DFT results

At the r2SCAN level, ordered Cu₂In₀.₅Ga₀.₅ in C2/m shows a C_abs/V of a small sphere in water (400–700 nm) of 16 μm²/μm³ and a C_abs/V of a small sphere in water (700–1350 nm) of 4.2 μm²/μm³.
At the r2SCAN level, LaRh₂GeSi in I4mm shows a C_abs/V of a small sphere in water (400–700 nm) of 17 μm²/μm³ and a C_abs/V of a small sphere in water (700–1350 nm) of 7.0 μm²/μm³.
According to r2SCAN, Sc₆Ge₂AsSe₃ in C2/m has a C_abs/V of a small sphere in water (400–700 nm) of 15 μm²/μm³ and a C_abs/V of a small sphere in water (700–1350 nm) of 5.2 μm²/μm³.
According to r2SCAN, PtCu₆Zn₂ in C2/m has a C_abs/V of a small sphere in water (400–700 nm) of 26 μm²/μm³ and a C_abs/V of a small sphere in water (700–1350 nm) of 1.8 μm²/μm³.